DFT results

We ran scalar-relativistic ωB97M-V on an isolated pair of neutral O and Ir atoms (lowest electronic state found, classical scattering by the repulsive part of the potential, by centre-of-mass energy) (remark: not checked against measurements) and found that its momentum-transfer cross section (at 100 eV) is 2.76 Å², its momentum-transfer cross section (at 300 eV) is 1.75 Å², its momentum-transfer cross section (at 1000 eV) is 0.942 Å² and its momentum-transfer cross section (at 3000 eV) is 0.460 Å².

We ran scalar-relativistic CCSD(T) on an isolated neutral Si–Sr atom pair (lowest electronic state found, classical scattering, repulsive part of the potential, vs. center-of-mass energy) (remark: not checked against measurements) and found that its momentum-transfer cross section (at 100 eV) is 4.00 Å², its momentum-transfer cross section (at 300 eV) is 2.26 Å², its momentum-transfer cross section (at 1000 eV) is 1.07 Å² and its momentum-transfer cross section (at 3000 eV) is 0.499 Å².

When an isolated neutral Se–Ta atom pair (lowest electronic state found, classical scattering, repulsive part of the potential, vs. center-of-mass energy) is calculated with scalar-relativistic r2SCAN (remark: not checked against measurements), the momentum-transfer cross section (at 100 eV) is 4.78 Å², the momentum-transfer cross section (at 300 eV) is 3.05 Å², the momentum-transfer cross section (at 1000 eV) is 1.71 Å² and the momentum-transfer cross section (at 3000 eV) is 0.961 Å².

When an isolated neutral Cr–W atom pair (lowest electronic state found, classical scattering, repulsive part of the potential, vs. center-of-mass energy) is calculated with scalar-relativistic ωB97M-V (remark: not checked against measurements), the momentum-transfer cross section (at 100 eV) is 3.79 Å², the momentum-transfer cross section (at 300 eV) is 2.55 Å², the momentum-transfer cross section (at 1000 eV) is 1.50 Å² and the momentum-transfer cross section (at 3000 eV) is 0.826 Å².

We ran scalar-relativistic LDA on an isolated neutral Sr–Hf atom pair (lowest electronic state found, classical scattering, repulsive part of the potential, vs. center-of-mass energy) (remark: not checked against measurements) and found that its momentum-transfer cross section (at 100 eV) is 5.03 Å², its momentum-transfer cross section (at 300 eV) is 3.21 Å², its momentum-transfer cross section (at 1000 eV) is 1.81 Å² and its momentum-transfer cross section (at 3000 eV) is 1.00 Å².

When an isolated pair of neutral Al and Si atoms (lowest electronic state found, classical scattering by the repulsive part of the potential, by centre-of-mass energy) is calculated with scalar-relativistic Hartree-Fock (remark: not checked against measurements), the momentum-transfer cross section (at 100 eV) is 2.71 Å², the momentum-transfer cross section (at 300 eV) is 1.43 Å², the momentum-transfer cross section (at 1000 eV) is 0.647 Å² and the momentum-transfer cross section (at 3000 eV) is 0.254 Å².

We ran scalar-relativistic r2SCAN on an isolated neutral Y–Ba atom pair (lowest electronic state found, classical scattering, repulsive part of the potential, vs. center-of-mass energy) (remark: not checked against measurements) and found that its momentum-transfer cross section (at 100 eV) is 5.92 Å², its momentum-transfer cross section (at 300 eV) is 3.63 Å², its momentum-transfer cross section (at 1000 eV) is 1.92 Å² and its momentum-transfer cross section (at 3000 eV) is 1.03 Å².

We ran scalar-relativistic ωB97M-V on an isolated neutral Si–Se atom pair (lowest electronic state found, classical scattering, repulsive part of the potential, vs. center-of-mass energy) (remark: not checked against measurements) and found that its momentum-transfer cross section (at 100 eV) is 3.44 Å², its momentum-transfer cross section (at 300 eV) is 1.97 Å², its momentum-transfer cross section (at 1000 eV) is 0.991 Å² and its momentum-transfer cross section (at 3000 eV) is 0.458 Å².

We ran scalar-relativistic ωB97M-V on an isolated pair of neutral Sc and Ni atoms (lowest electronic state found, classical scattering by the repulsive part of the potential, by centre-of-mass energy) (remark: not checked against measurements) and found that its momentum-transfer cross section (at 100 eV) is 2.98 Å², its momentum-transfer cross section (at 300 eV) is 1.83 Å², its momentum-transfer cross section (at 1000 eV) is 1.00 Å² and its momentum-transfer cross section (at 3000 eV) is 0.508 Å².

When an isolated neutral Pd–I atom pair (lowest electronic state found, classical scattering, repulsive part of the potential, vs. center-of-mass energy) is calculated with scalar-relativistic Hartree-Fock (remark: not checked against measurements), the momentum-transfer cross section (at 100 eV) is 5.41 Å², the momentum-transfer cross section (at 300 eV) is 3.57 Å², the momentum-transfer cross section (at 1000 eV) is 2.02 Å² and the momentum-transfer cross section (at 3000 eV) is 1.09 Å².

When an isolated neutral Br–Zr atom pair (lowest electronic state found, classical scattering, repulsive part of the potential, vs. center-of-mass energy) is calculated with scalar-relativistic Hartree-Fock (remark: not checked against measurements), the momentum-transfer cross section (at 100 eV) is 4.96 Å², the momentum-transfer cross section (at 300 eV) is 2.99 Å², the momentum-transfer cross section (at 1000 eV) is 1.54 Å² and the momentum-transfer cross section (at 3000 eV) is 0.817 Å².

We ran scalar-relativistic MP2 on an isolated neutral K–W atom pair (lowest electronic state found, classical scattering, repulsive part of the potential, vs. center-of-mass energy) (remark: not checked against measurements; less sure, as one determinant describes the pair poorly) and found that its momentum-transfer cross section (at 100 eV) is 4.26 Å², its momentum-transfer cross section (at 300 eV) is 2.63 Å² and its momentum-transfer cross section (at 1000 eV) is 1.43 Å².